First-principles data

PBEsol+SOC gives Nb3Mo2Cu (P4/mmm) an average DOS within approximately ±0.2 eV of the Fermi level of 0.876 states/eV per atom.
SCAN+rVV10 gives cubic trivanadium silicide ([110] axis strained uniaxially by -1%) an average DOS within approximately ±0.2 eV of the Fermi level of 1.392 states/eV per atom.
HSE predicts that Ti2Ru7 (Fmmm, #69) has an average DOS within approximately ±0.2 eV of the Fermi level of 0.849 states/eV per atom.
HSE predicts that ScNiZnAl (F-43m, #216) has an average DOS within approximately ±0.2 eV of the Fermi level of 0.345 states/eV per atom, a mean Fermi velocity ⟨vF⟩ of 5.783 10⁵ m/s, a Hill shear modulus of 49.09 GPa, a VRH Young's modulus of 128.6 GPa, an elastic stiffness coefficient c11 of 153.7 GPa and an elastic stiffness coefficient c12 of 92.51 GPa.
GGA-PBEsol predicts that PuS (Pm-3m) has an average DOS within approximately ±0.2 eV of the Fermi level of 1.923 states/eV per atom, a mean Fermi velocity ⟨vF⟩ of 1.125 10⁵ m/s, a spin polarization near EF of 88.52 %, a Hill shear modulus of 51.92 GPa, a VRH Young's modulus of 132.5 GPa and an elastic stiffness coefficient c11 of 168.7 GPa.
When unstrained Mn3Ga (D0_22, I4/mmm) is measured, the ordered moment is 3.29 μB (for Mn, 2b site, total magnitude, tilted 21 deg from c-axis, neutron diffraction) and the magnetic anisotropy constant is 1 MJ/m³ (298 K). DFT-LDA predicts that cubic Mn3Ga (Fm-3m, #225) (+3% biaxial strain parallel to (111)) has an average DOS within approximately ±0.2 eV of the Fermi level of 1.139 states/eV per atom, a mean Fermi velocity ⟨vF⟩ of 1.564 10⁵ m/s, a highest spin moment of any atom of 2.091 μ_B, a magnetocrystalline anisotropy energy (MAE, easy axis positive) of -0.011 meV atom⁻¹, a uniaxial magnetocrystalline anisotropy constant Ku (positive for easy axis) of -0.155 MJ/m³ and an orbital magnetic moment μL of the most magnetic species of 0.030 μ_B.
vdW-DF-cx predicts that Ta2W3 (R-3m, #166) (-4.5% strain along [0001], no Poisson relaxation) has an average DOS within approximately ±0.2 eV of the Fermi level of 0.484 states/eV per atom, an energy relative to the unstrained structure of 50.47 meV atom⁻¹ and a uniaxial stress σ (positive in tension) of -23.77 GPa.
GGA-PBEsol gives LiScTaCoCu2Al3 (Pm, #6) an average DOS within approximately ±0.2 eV of the Fermi level of 0.709 states/eV per atom.
r²SCAN predicts that Sc3GaO (Pm-3m, #221) has an average DOS within approximately ±0.2 eV of the Fermi level of 0.590 states/eV per atom.
r²SCAN predicts that L10 FeNi2Ga (I4/mmm) (remark: doubtful: it relaxed to a cell whose proportions differ from the given one's by over 8%) has an average DOS within approximately ±0.2 eV of the Fermi level of 0.882 states/eV per atom, a mean Fermi velocity ⟨vF⟩ of 2.813 10⁵ m/s, a spin polarization near EF of -62.28 % and a highest spin moment of any atom of 3.097 μ_B.
rMS-RPBEl gives Mn5Co (Pmmm, #47) an average DOS within approximately ±0.2 eV of the Fermi level of 0.904 states/eV per atom.
GGA-PBEsol predicts that In3AlN3P (P3m1) has an average DOS within approximately ±0.2 eV of the Fermi level of 0.095 states/eV per atom.
GGA-PBEsol gives ZrNi2 (Fd-3m, #227) an average DOS within approximately ±0.2 eV of the Fermi level of 1.049 states/eV per atom.
r2SCAN+D3(BJ)-ATM gives La2Cu2AlGa5 (Amm2) (+2.4% uniaxial strain along [001]) an average DOS within approximately ±0.2 eV of the Fermi level of 0.304 states/eV per atom, an energy relative to the unstrained structure of 3.483 meV atom⁻¹ and a uniaxial stress σ (positive in tension) of 2.241 GPa.
vdW-DF-C09 predicts that V3PbC (Cmcm, #63) has an average DOS within approximately ±0.2 eV of the Fermi level of 0.701 states/eV per atom.
GGA-PBEsol predicts that Y3ScAl4 (Im-3m) has an average DOS within approximately ±0.2 eV of the Fermi level of 0.379 states/eV per atom.
r²SCAN gives RuWO5 (Amm2, #38) (+0.75% biaxial strain parallel to (100)) an average DOS within approximately ±0.2 eV of the Fermi level of 0.231 states/eV per atom, an energy relative to the unstrained structure of 1.959 meV atom⁻¹ and a mean biaxial stress (tension positive) of 3.707 GPa.
HSE gives Nb2In (I4/mmm) an average DOS within approximately ±0.2 eV of the Fermi level of 0.494 states/eV per atom, a mean Fermi velocity ⟨vF⟩ of 5.133 10⁵ m/s, a Hill shear modulus of 86.70 GPa, a VRH Young's modulus of 216.7 GPa, an elastic stiffness coefficient c11 of 244.5 GPa and an elastic stiffness coefficient c12 of 124.5 GPa.
r²SCAN gives Ni2Fe2Co3 (R3m, #160) an average DOS within approximately ±0.2 eV of the Fermi level of 0.828 states/eV per atom, a spin polarization near EF of -67.89 % and a highest spin moment of any atom of 2.880 μ_B.
r²SCAN predicts that Sr5CaAl4 (P4/mmm, #123) has an average DOS within approximately ±0.2 eV of the Fermi level of 0.663 states/eV per atom.
GGA-PBEsol gives TaMo3 (Immm) (+1% uniaxial strain along [001]) an average DOS within approximately ±0.2 eV of the Fermi level of 0.469 states/eV per atom, a mean Fermi velocity ⟨vF⟩ of 7.510 10⁵ m/s, an energy relative to the unstrained structure of 1.389 meV atom⁻¹ and a uniaxial stress σ (positive in tension) of 2.909 GPa.
GGA-PBEsol predicts that Ni3Sb2 (Ibam) has an average DOS within approximately ±0.2 eV of the Fermi level of 0.498 states/eV per atom, a Hill shear modulus of 30.59 GPa, a VRH Young's modulus of 85.16 GPa, a Poisson's ratio (Voigt–Reuss–Hill average) of 0.392, a speed of sound (longitudinal, polycrystalline) of 4.355 km s⁻¹ and a polycrystalline shear wave velocity of 1.838 km s⁻¹.
r²SCAN predicts that LaNi2Al5 (Immm) has an average DOS within approximately ±0.2 eV of the Fermi level of 0.313 states/eV per atom.
HISS+SOC predicts that Hf2Zr2C3O (R-3m) (at 15 GPa) has an average DOS within approximately ±0.2 eV of the Fermi level of 0.211 states/eV per atom.